First-principles data

Calculations on Al7N5P2 in R3m with PET-OMat-S (machine-learned potential) yield a polycrystalline shear modulus in the Voigt-Reuss-Hill approximation of 76.37 GPa, a Young's modulus E in the Hill approximation of 192.7 GPa, an elastic tensor component C11 of 226.0 GPa, an elastic tensor component C12 of 66.78 GPa, an elastic tensor component C13 of 79.67 GPa and an elastic tensor component C33 of 328.7 GPa.
Calculations on the Nb-Ni compound Nb2Ni in Fmmm with HSE06 hybrid DFT yield a transverse sound velocity v_t of the polycrystalline aggregate of 2.692 km s⁻¹ and an elastic-constant Debye temperature T_D of 363.6 K.
With r2SCAN+rVV10, we obtain for tantalum niobium tungsten selenide (Ta2NbWSe8) in Pmm2 (+3% biaxial strain in the (010) plane) a longest Ta–neighbour distance in the first coordination sphere of 2.635 Å and an out-of-plane strain normal to (010) of -0.953 %.
Calculations on CoAu5 in P4/mmm with rev-vdW-DF2+SOC yield a net spin moment of 0.3 μB per atom.